{"formula": "diffusion of Ta atoms along the Σ5 (210) symmetric tilt grain boundary ([001] tilt axis) in bcc Mo", "xc": "RPBE", "remark": "the same calculation in r2SCAN missed its lab check", "energy of the substitutional Ta above the most stable state of Ta there [eV]": 0.00, "energy of the Ta interstitial or interstitialcy above the most stable state of Ta there [eV]": 1.92}